Ca2ZrTiO6 (P4/mmm) was studied in rigid-ion Morse (force field), where its elastic constant C44 equals 79.65 GPa, its Poisson's ratio (Hill average) equals 0.264, its longitudinal speed of sound in a polycrystal equals 8.801 km/s, its transverse speed of sound in a polycrystal equals 4.987 km/s and its elastic Debye temperature equals 705.0 K.
Within PET-OMAD-S (machine-learned potential), WCrO6 (P4/nmm) is found to have an elastic constant C44 of 22.49 GPa, a highest zone-centre vibration of the computed cell of 1129 cm⁻¹, a Poisson's ratio (Hill average) of 0.177, a longitudinal speed of sound in a polycrystal of 4.899 km/s, a transverse speed of sound in a polycrystal of 3.069 km/s and an elastic Debye temperature of 417.2 K.
Within MACE-MPA-0 (machine-learned potential), U3Os2NiAl3 (P-62m) is found to have an elastic constant C44 of 63.82 GPa, a Poisson's ratio (Hill average) of 0.319, a longitudinal speed of sound in a polycrystal of 4.048 km/s, a transverse speed of sound in a polycrystal of 2.088 km/s and an elastic Debye temperature of 265.3 K.
Y2Cr3Al (R-3m) was studied in PET-OMat-S (machine-learned potential), where its elastic constant C44 equals 35.08 GPa, its highest zone-centre vibration of the computed cell equals 282.5 cm⁻¹, its Poisson's ratio (Hill average) equals 0.314, its longitudinal speed of sound in a polycrystal equals 4.285 km/s, its transverse speed of sound in a polycrystal equals 2.232 km/s and its elastic Debye temperature equals 280.6 K.
Within PET-OMat-S (machine-learned potential), MnFeCo3Ni3 (P4mm) is found to have an elastic constant C44 of 128.6 GPa, a Poisson's ratio (Hill average) of 0.268, a longitudinal speed of sound in a polycrystal of 5.477 km/s, a transverse speed of sound in a polycrystal of 3.085 km/s and an elastic Debye temperature of 458.2 K.
Within PET-OMat-S (machine-learned potential), Hf3Nb2O10 (R-3m) is found to have an elastic constant C44 of 171.9 GPa, a Poisson's ratio (Hill average) of 0.281, a longitudinal speed of sound in a polycrystal of 6.764 km/s, a transverse speed of sound in a polycrystal of 3.734 km/s and an elastic Debye temperature of 560.4 K.
Within PET-MAD-S 1.6 (machine-learned potential), Ba4Hf3Se10 (I4/mmm) is found to have an elastic constant C44 of 19.22 GPa, a Poisson's ratio (Hill average) of 0.290, a longitudinal speed of sound in a polycrystal of 3.865 km/s, a transverse speed of sound in a polycrystal of 2.103 km/s and an elastic Debye temperature of 226.2 K.
Within MACE-MPA-0 (machine-learned potential), Cs2Ca2PAs (P4mm) is found to have an elastic constant C44 of 7.70 GPa, a Poisson's ratio (Hill average) of 0.293, a longitudinal speed of sound in a polycrystal of 3.312 km/s, a transverse speed of sound in a polycrystal of 1.792 km/s and an elastic Debye temperature of 181.8 K.
MgHg2Be2Te5 (R3m) was studied in PET-OMAD-S (machine-learned potential), where its elastic constant C44 equals 13.36 GPa, its Poisson's ratio (Hill average) equals 0.343, its longitudinal speed of sound in a polycrystal equals 3.243 km/s, its transverse speed of sound in a polycrystal equals 1.587 km/s and its elastic Debye temperature equals 172.5 K.
MgCo2BiO6 (R3) was studied in PET-OMat-S (machine-learned potential), where its elastic constant C44 equals 76.12 GPa, its Poisson's ratio (Hill average) equals 0.278, its longitudinal speed of sound in a polycrystal equals 5.655 km/s, its transverse speed of sound in a polycrystal equals 3.138 km/s and its elastic Debye temperature equals 475.0 K.
Within MEAM (force field), CoFe6Ni7 (P4/mmm) is found to have an elastic constant C44 of 84.57 GPa, a Poisson's ratio (Hill average) of 0.320, a longitudinal speed of sound in a polycrystal of 5.814 km/s, a transverse speed of sound in a polycrystal of 2.989 km/s and an elastic Debye temperature of 442.3 K.
Within EAM (force field), TaPt2Ni (I4/mmm) (remark: doubtful: it relaxed to a cell whose proportions differ from the given one's by over 8%) is found to have an elastic constant C44 of 73.60 GPa, a Poisson's ratio (Hill average) of 0.391, a longitudinal speed of sound in a polycrystal of 3.931 km/s, a transverse speed of sound in a polycrystal of 1.661 km/s and an elastic Debye temperature of 229.6 K.